Calculated properties

CdScCsBr6(11-20) surface in P312, thickness t = 7.0 Å by PBEsol => ionization energy 7.00 eV
ordered Hf0.8Zr0.2C(110) surface in I4/mmm, thickness t = 4.6 Å by r2SCAN+SOC (remark: doubtful: it includes the strain energy of another functional's geometry) => surface energy 1.92 J/m2
SnLa2I2 in P-3m1, neutral Sn monovacancy (VSn), 35-atom simulation cell by r2SCAN+D3(BJ) => mean outward shift of the defect site's first shell of neighbours 0.014 Å, largest shift of a host atom 0.067 Å
Fe6BSiGe in P-6 by PBEsol+DMFT => calculated band gap 0.00 eV